PbCdSe2 (P4/mmm) by r2SCAN meta-GGA => calculated density 8.162 g cm⁻³, average nearest-neighbor distance ⟨d_NN⟩ 3.146 Å, unit-cell parameter a 3.675 Å, length of lattice vector c 14.39 Å, mean distance between the cadmium site and the 10 closest atoms 3.180 Å
hexagonal B6MgTi2 (#191) by r2SCAN meta-GGA => atomic volume 8.8 Å³ per atom
tetragonal B2In3Sb5 (#119) by PET-OMat-S (machine-learned potential) (remark: without LO-TO splitting) => highest optical phonon frequency at Γ 462 cm-1
Mg2ZnO3 (I4/mmm) by DFT (PBEsol) (remark: without LO-TO splitting) => highest optical phonon frequency at Γ 558 cm-1
Ni3AuCu2Sn2 (Amm2), +3% uniaxial strain along [001] by BEEF-vdW => density of states within about 0.2 eV of the Fermi energy 0.544 states/eV per atom
tetragonal Al2CoRh (#123), P4/mmm-type order, 33% pairs of dissimilar atoms by DFT (PBEsol) => density of states within about 0.4 eV of the Fermi energy 0.364 states/eV per atom, spin polarisation of the electronic states near the Fermi level 10.78 %, largest local magnetic moment (spin contribution) 0.242 μB, energy relative to the Fm-3m ordering -16.69 meV per atom
hexagonal Ge2NbNi3 (#194) by MACE-MPA-0 (machine-learned potential) => atomic volume 13.1 Å³ per atom
tetragonal PdRu3Zr8 (#123) by r2SCAN meta-GGA => C33 185.1 GPa, C44 62.81 GPa, ν (Hill average) 0.309, longitudinal sound velocity v_l (polycrystalline) 5.183 km/s, speed of sound (shear waves, polycrystal) 2.724 km/s, Debye temperature from elastic constants 338.2 K
orthorhombic Al2Cr3Ga2 (#65) by DFT (PBEsol) => enthalpy of formation 0.11 eV/atom
Rb2TlAlCl6 (P4/mmm) by rev-vdW-DF2 => density of states within about 0.2 eV of the Fermi energy 0.111 states/eV per atom
manganese aluminium boride MAB phase (#65), +2.4% (100) biaxial strain, out-of-plane dimension fixed by DFT (PBEsol) => magnetization M 0.19 μB/atom
tetragonal CuLi2PS4 (#121) by MACE-MPA-0 (machine-learned potential) => lowest ω_opt(Γ) (< 0 if imaginary) 90.15 cm-1
triclinic AsCuGe2HgP3 (#1) by DFT (PBEsol) => enthalpy of formation 0.00 eV/atom
rhombohedral BiCa2O6Os (#148), ε_biax = -3% in the (0001) plane by r2SCAN meta-GGA => magnetization M 0.30 μB/atom
AgCu2Al3 (P-3m1) by MVS => density of states within about 0.2 eV of the Fermi energy 0.331 states/eV per atom
chalcopyrite zinc silicon diphosphide, ε_biax = +1.6% in the (001) plane by HSE06 hybrid DFT => computed minimum direct energy gap 1.835 eV, harmonic mean of the directional hole effective masses 0.286 m0, E(ε) − E(0) 4.242 meV per atom, average in-plane normal stress (+ tensile, − compressive) 2.181 GPa; vs experiment: unstrained ZnSiP2 (I-42d): smallest direct gap 2.96 eV (300 K, electroreflectance), hole mass 0.4 m_e